| Compound | Space group | Case | Theory | Remark | Result |
|---|---|---|---|---|---|
| In2HfSe3 | P21/m | freestanding sheet, layer number N = 1 | N12 | - | electron affinity (EA) 3.33 eV |
| Pd3Te(110) | I-4 | thickness t = 14.4 Å | rev-vdW-DF2 | doubtful: it includes the strain energy of another functional's geometry | surface energy 0.79 J/m2 |
| Zr4GeC2As | - | (11-20)-cut slab, slab thickness of about 8 Å | DFT-HSE06 | - | WF 3.47 eV |
| SrB2S4 | Cc | N substituting for S (site 2 of 4), 1 in 24 | PET-OMat-S (machine-learned potential) | - | ΔE_sub 0.79 eV |
| TiNiSi2 | P4/nmm | - | DFT-HSE06 | - | calculated Eg 0.00 eV |
| WMo2O6(001) | P42/mnm | thickness t = 12.1 Å | DFT-PBEsol | - | surface energy 1.51 J/m2 |
| Cs6AlSb3(010) | P21/m | thickness t = 9.7 Å | DFT-r2SCAN | - | electron affinity (EA) 1.65 eV |
| CaMnRuSi2 | I-4m2 | - | DFT-PBEsol | - | magnetic moment 0.46 Bohr magnetons per atom |
| YMnCrSi2 | I-4m2 | Cu_Mn center, 1-in-5 replacement | DFT-HSE06 | - | DOS near EF (about ±0.4 eV) 0.263 states/eV per atom; near-EF spin polarization -16.37 %; total spin moment per cell 3.393 Bohr magnetons; maximum atom-resolved spin moment 4.013 Bohr magnetons |
| Cu2CdGeS2Te2 | P1 | - | DFT-PBEsol | - | strong optical absorption onset E_onset at 10 μm⁻¹ 1.162 eV; reflectance at 589 nm 31.21 %; refractive index at a wavelength of 589 nm 3.197; extinction coefficient k at 589 nm 0.987; refractive index at a wavelength of 193 nm 1.755; extinction coefficient k at 193 nm 2.130 |
| Li2CuSbS4 | Pc | - | DFT-PBEsol | - | volume 20.6 Å³ per atom |
| BeCd3S2Te2 | R3m | Cd_S× center (next to 1 Be), 32-atom simulation cell, with respect to the elemental phases | PET-OMat-S (machine-learned potential) | - | E_form 3.79 eV |
| Pt3Al | Pm-3m | - | DFT-PBEsol | - | volume 14.5 Å³ per atom |
| Hf3O(11-20) | P6322 | thickness t = 8.3 Å | DFT-HSE06 | - | DOS near EF (about ±0.2 eV) 0.638 states/eV per atom |
| MgAl2B6(10-10) | P6/mmm | thickness t = 4.5 Å | DFT-PBEsol | - | DOS near EF (about ±0.2 eV) 0.362 states/eV per atom |
| MgZrSb | - | (001) film, about 7 Å thick (on the ordered crystal's own axes) | DFT-r2SCAN | - | WF 3.48 eV |
| LaYIrGa | Amm2 | - | BLYP | - | DOS near EF (about ±0.2 eV) 0.806 states/eV per atom; average vF 3.184 10⁵ m/s |
| Zn3Mo2O9 | P21/m | Ge_Zn center (site 2 of 3), 1-in-6 replacement | DFT-HSE06 | - | ΔE_sub 2.05 eV |
| BaSi4O9 | P-6c2 | Cu substituting for Si (6-fold site), 1 in 8 | DFT-r2SCAN | - | length of lattice vector a 6.546 Å; lattice parameter c 9.568 Å; average bond length at the dopant site (6 nearest neighbors) 1.922 Å; change in cell volume per atom 3.158 % |
| InGa5P4As2 | Cm | Zn_Ga center (site 4 of 5), 1-in-15 replacement | DFT-r2SCAN | - | ΔE_sub 0.86 eV |
| InMnBr3 | Pnma | - | DD-r2SCANH | - | calculated largest energy gap near the Fermi level 3.104 eV; calculated HOMO-LUMO gap 3.104 eV; maximum atom-resolved spin moment 4.657 Bohr magnetons |
| NbV3N5 | Cm | - | DFT-r2SCAN | - | volume 9.9 Å³ per atom |
| Pd4Pt2AlIn | I4/mmm | - | SCAN+rVV10 | - | volume 14.9 Å³ per atom |
| Bi2Si3O9 | P63/m | Co substituting for Bi, 1 in 4 | DFT-PBEsol | - | ΔE_sub 3.31 eV |
| Ga2Se3S2 | Cm | - | DFT-HSE06 | - | calculated density 4.234 g/cm3; average nearest-neighbor distance 2.351 Å; length of lattice vector a 10.48 Å; b-axis lattice constant 6.312 Å; lattice parameter c 7.353 Å; conventional unit-cell parameter β 134.8 ° |
| Co2AuS4 | I41/amd | V_Au× center, 28-atom simulation cell, with respect to the elemental phases | DFT-HSE06 | doubtful: it includes the strain energy of another functional's geometry | E_form 1.37 eV |
| TiPd(110) | P4/mmm | thickness t = 9.9 Å | DFT-HSE06 | - | calculated Eg 0.00 eV |
| Zn6S5Se | C2 | V_S× center (site 2 of 3), 36-atom simulation cell, with respect to the elemental phases | PET-OMat-S (machine-learned potential) | - | E_form 3.56 eV |
| BaRh2GaAs(100) | I4mm | thickness t = 6.3 Å | r2SCAN+SOC | - | DOS near EF (about ±0.2 eV) 0.665 states/eV per atom |
| LaIrIn4(001) | Pmma | thickness t = 22.3 Å | DFT-r2SCAN | - | surface energy 0.88 J/m2 |
| MgCo4Ge6 | I-42m | (001) surface, 12.9 Å film | DFT-HSE06 | doubtful: it includes the strain energy of another functional's geometry | surface energy 1.61 J/m2 |
| Cr4GeSe8 | F-43m | neutral Se-on-Cr antisite, 26-atom cell | DFT-HSE06 | - | DOS near EF (about ±0.4 eV) 0.107 states/eV per atom; near-EF spin polarization 9.50 %; total spin moment per cell 20.27 Bohr magnetons; maximum atom-resolved spin moment 3.112 Bohr magnetons |